Computed values

With r2SCAN+rVV10, we obtain for 1T-hafnium ditelluride (P-3m1) (evaluated at temperature T = 300 K) a median speed of heat-carrying phonons along the lowest-κ direction of 0.98 km s⁻¹ and a median phonon scattering time for heat-carrying modes in the direction of poorest heat conduction of 87 ps. With r2SCAN+rVV10, we obtain for Ga<sub>2</sub>BiSe<sub>4</sub> (P4/nnc) (evaluated at temperature T = 300 K) a median speed of heat-carrying phonons along the lowest-κ direction of 1.2 km s⁻¹ and a median phonon scattering time for heat-carrying modes in the direction of poorest heat conduction of 51 ps. With r2SCAN+rVV10, we obtain for AlCuP<sub>2</sub>S<sub>6</sub> (R3) (evaluated at temperature T = 300 K) a median speed of heat-carrying phonons along the lowest-κ direction of 1.8 km s⁻¹ and a median phonon scattering time for heat-carrying modes in the direction of poorest heat conduction of 17 ps. With r2SCAN+U, we obtain for Pt<sub>2</sub>PdFeO<sub>6</sub> (Cmmm) (evaluated at temperature T = 300 K) a median speed of heat-carrying phonons along the lowest-κ direction of 2.3 km s⁻¹ and a median phonon scattering time for heat-carrying modes in the direction of poorest heat conduction of 31 ps. With r2SCAN meta-GGA, we obtain for NaAsS<sub>2</sub> (P2<sub>1</sub>/c) (evaluated at temperature T = 300 K) a median speed of heat-carrying phonons along the lowest-κ direction of 1.2 km s⁻¹ and a median phonon scattering time for heat-carrying modes in the direction of poorest heat conduction of 7.2 ps. Calculations on ordered FeSe<sub>0.5</sub>S<sub>0.5</sub> (P4mm) (evaluated at temperature T = 300 K) with r2SCAN+rVV10 yield a median speed of heat-carrying phonons along the lowest-κ direction of 1.1 km s⁻¹ and a median phonon scattering time for heat-carrying modes in the direction of poorest heat conduction of 40 ps. With r2SCAN meta-GGA, we obtain for Tm<sub>2</sub>CaS<sub>4</sub> (Pnma) (evaluated at temperature T = 300 K) a median speed of heat-carrying phonons along the lowest-κ direction of 1.7 km s⁻¹ and a median phonon scattering time for heat-carrying modes in the direction of poorest heat conduction of 31 ps. Calculations on WCrO<sub>4</sub> (Cmmm) (evaluated at temperature T = 300 K) with r2SCAN+U yield a median group velocity v<sub>g</sub> of the heat carriers in the direction of maximum thermal conductivity of 3.5 km s⁻¹ and a τ<sub>median</sub> of heat carriers along the axis of largest κ of 14 ps. Calculations on In<sub>2</sub>Sr<sub>3</sub>As<sub>4</sub> (Pnnm) (evaluated at temperature T = 300 K) with r2SCAN+rVV10 yield a median speed of heat-carrying phonons along the lowest-κ direction of 1.4 km s⁻¹ and a median phonon scattering time for heat-carrying modes in the direction of poorest heat conduction of 13 ps. Calculations on α-calcium chromite (evaluated at temperature T = 300 K) with r2SCAN+U yield a median group velocity v<sub>g</sub> of the heat carriers in the direction of maximum thermal conductivity of 3.6 km s⁻¹ and a τ<sub>median</sub> of heat carriers along the axis of largest κ of 11 ps. Calculations on ErBi2O4I (#123) (temperature: 600 K) with r2SCAN meta-GGA yield a median speed of heat-carrying phonons along the lowest-κ direction of 1.6 km s⁻¹ and a median phonon scattering time for heat-carrying modes in the direction of poorest heat conduction of 20 ps. Calculations on CuInW2O8 (C2/c) (at 600 K) with r2SCAN meta-GGA yield a median group velocity v<sub>g</sub> of the heat carriers in the direction of maximum thermal conductivity of 1.9 km s⁻¹ and a τ<sub>median</sub> of heat carriers along the axis of largest κ of 3.0 ps.